First-principles data

[r²SCAN+rVV10] amorphous Si4O5N2, reaction Si-N + H2O → Si-OH + H-N of one molecule with one Si-N bond, at one 1.73 Å bond picked as typical, with the attacked Si bonded to 2 O and 2 N, and the leaving N to 3 Si at angles of 107° and 129° to the bond (remark: barely checked against measurements; a learned potential made the glass; probably about 0.2 eV too low, to judge by coupled cluster on molecules; the attacked bond doesn't fully break): transition-state energy (relative to the free gas and the empty glass) = 1.25 eV
[rev-vdW-DF2//r²SCAN+rVV10] bare Ru(0001), reaction HfCp(NMe2)3 → C11H22HfN3* + H* (by C-H scission; HfCp(NMe2)3 = (cyclopentadienyl)tris(dimethylamido)hafnium) at a full inhibitor layer of CF3COOH (bound by CF3COOH → C2O2F3* + ½ H2; 6.3 per nm²), less one molecule per cell,, 1.57 nm² cell (remark: not checked against measurements): transition-state energy (relative to the separated reactants) = 1.13 eV, shift of the transition-state energy by the inhibitor (inhibited less uninhibited surface, each at its best site) = 3.46 eV
[HSE06-D3(BJ)//r²SCAN+rVV10] amorphous HfO2 with 6.7 OH per nm², reaction O-H* + Hf(MeCp)2Me2 → O-Hf(MeCp)Me2* + MeCpH (Hf(MeCp)2Me2 = dimethylbis(methylcyclopentadienyl)hafnium) at a full inhibitor layer of butanethiol (bound by BuSH + OH* → C4H9S* + H2O; 3.3 per nm²), 1.19 nm² cell (remark: not checked against measurements; a higher saddle may lie on the way; a surface atom is drawn up, over an unknown barrier; an unconfirmed saddle; one patch of a glass that a learned potential made): transition-state energy (relative to the separated reactants) = 2.23 eV, activation barrier (from the adsorbed state) = 3.08 eV, shift of the transition-state energy by the inhibitor (inhibited less uninhibited surface, each at its best site) = 2.40 eV
[optB88-vdW//r²SCAN+rVV10] α-cristobalite SiO2(101) with 4.9 OCH3 per nm², reaction SiMe3(NMe2) → SiMe3* + NMe2* (opening one of the surface's Si-O bonds; SiMe3(NMe2) = (dimethylamino)trimethylsilane), 1.63 nm² cell (remark: r2SCAN+rVV10 missed its lab check on barriers; a lower path may exist): transition-state energy (relative to the separated reactants) = 2.55 eV
[HSE06-D3(BJ)//r²SCAN+rVV10] a-Al₂O₃ slab with 7.2 surface OH per nm², reaction [C4H10O3P]* + Ru(tmm)(CO)3 → [C4H10O3P]Ru(tmm)(CO)2* + CO (Ru(tmm)(CO)3 = tricarbonyl(trimethylenemethane)ruthenium) at a full inhibitor layer of butylphosphonic acid (bound by BuPO3H2 + OH* → PC4H10O3* + H2O; 5.4 per nm²), surface cell area 1.11 nm² (remark: not checked against measurements; from a constrained structure, not a true saddle; one patch of a glass that a learned potential made; the reference layer relaxed to a lower form; the slab has a lower form): transition-state energy (relative to the separated reactants) = 3.37 eV, activation barrier (from the adsorbed state) = 3.90 eV
[r²SCAN+rVV10] a-SiOCN (11 at.% H, Si₄₀O₄₀N₁₈C₁₀H₁₄ supercell), reaction Si-O + H2 → Si-H + H-O of one molecule with one Si-O bond, site selected for a low-energy activated complex, Si–O distance 1.67 Å, first shell of 3 O and 1 C for the attacked Si and 2 Si for the leaving O, Si–O–Si = 158° (remark: barely checked against measurements; the glass is a bond-switching model; other bonds change too; probably about 0.2 eV too low, to judge by coupled cluster on molecules; the highest of 2 saddles): transition-state energy (relative to the free gas and the empty glass) = 1.81 eV, activation barrier (from the molecule's lowest state beside the bond) = 1.93 eV
[optB88-vdW//r²SCAN+rVV10] clean TiN(100), reaction Mo(PhEt)2 → Mo(PhEt)* + PhEt* (Mo(PhEt)2 = bis(ethylbenzene)molybdenum) at a full inhibitor layer of butylphosphonic acid (bound by BuPO3H2 → PC4H10O3* + ½ H2; 5.6 per nm²), surface cell area 1.78 nm² (remark: not checked against measurements; a surface atom is drawn up, over an unknown barrier; from a constrained structure, not a true saddle; its electronic state is in doubt; the inhibitors move aside, over an unknown barrier): transition-state energy (relative to the separated reactants) = 10.28 eV, activation barrier (from the adsorbed state) = 11.02 eV, shift of the transition-state energy by the inhibitor (inhibited less uninhibited surface, each at its best site) = 10.45 eV
[r²SCAN+rVV10] bare W(110), reaction Hf(OtBu)4 → Hf(OtBu)3* + OtBu* (Hf(OtBu)4 = tetrakis(tert-butoxo)hafnium) at a full inhibitor layer of butanal (bound by butanal → C4H7O* + ½ H2; 4.0 per nm²), less one molecule per cell,, 1.48 nm² cell (remark: not checked against measurements; from a constrained structure, not a true saddle): transition-state energy (relative to the separated reactants) = 1.67 eV, activation barrier (from the adsorbed state) = 2.81 eV, shift of the transition-state energy by the inhibitor (inhibited less uninhibited surface, each at its best site) = 4.58 eV
[r²SCAN+rVV10] β-Si₃N₄(0001) with 6.0 OH/nm² and 6.0 NH/nm², reaction O-[C4H12NSi]* + HfCl4 → O-HfCl3* + [C4H12NSi]Cl at a full inhibitor layer of bis(dimethylamino)dimethylsilane (bound by SiMe2(NMe2)2 + H* → SiC4H12N* + C2H7N; 2.0 per nm²), surface cell area 1.50 nm² (remark: not checked against measurements; the slab has a lower form): transition-state energy (relative to the separated reactants) = 1.56 eV, activation barrier (from the adsorbed state) = 2.39 eV, reaction energy (from the separated reactants to the adsorbed products) = 0.05 eV, reaction energy (from the separated reactants to the separated products) = 0.33 eV
[PBE0-D3(BJ) on r²SCAN+rVV10 geometries] amorphous Hf2Si2O5N2, reaction Si-O + H2O → Si-OH + H-O of one molecule with one Si-O bond, at one 1.59 Å bond picked as typical, with the attacked Si bonded to 3 O and 1 N, and the leaving O to 2 Si at an angle of 171° to the bond (remark: barely checked against measurements; a learned potential made the glass; other bonds change too; probably about 0.2 eV too low, to judge by coupled cluster on molecules; the search is unsure in glasses with a metal; the highest of 2 saddles; the attacked bond doesn't fully break; a higher saddle may lie on the way): transition-state energy (relative to the free gas and the empty glass) = 1.13 eV
[rev-vdW-DF2//r²SCAN+rVV10] bare (111) face of copper, reaction Hf(OiPr)4 → Hf(OiPr)3* + OiPr* (Hf(OiPr)4 = tetraisopropoxohafnium) at a full inhibitor layer of acetylacetone (enol) (bound by Hacac → C5H7O2* + ½ H2; 2.7 per nm²), surface cell area 1.48 nm² (remark: not checked against measurements; an unconfirmed saddle; the inhibitors move aside, over an unknown barrier): transition-state energy (relative to the separated reactants) = -0.25 eV, activation barrier (from the adsorbed state) = 0.49 eV, shift of the transition-state energy by the inhibitor (inhibited less uninhibited surface, each at its best site) = 0.54 eV
[r²SCAN+rVV10] bare (110) face of molybdenum, reaction [C4H9S]* + MoCp2H2 → H* + [C4H9S]MoH(C5H5)2* (MoCp2H2 = bis(cyclopentadienyl)dihydridomolybdenum) at a full inhibitor layer of butanethiol (bound by BuSH → C4H9S* + ½ H2; 5.9 per nm²), less one molecule per cell,, surface cell area 1.54 nm² (remark: not checked against measurements; the top may be a constrained point on the way into the layer): transition-state energy (relative to the separated reactants) = 0.53 eV